Computed values

crystal, space group, case, theory, work function [eV]
SrZnSi, P63/mmc, (0001) surface, r²SCAN, 1.73
hR24-WB3 (01-12) surface, R-3m, -, PBEsol, 5.42
MnRhB2 (110) surface, Amm2, -, r²SCAN, 4.90
CoIn3 (100) surface, P42/mnm, non-spin-polarized, r2SCAN+rVV10, 4.29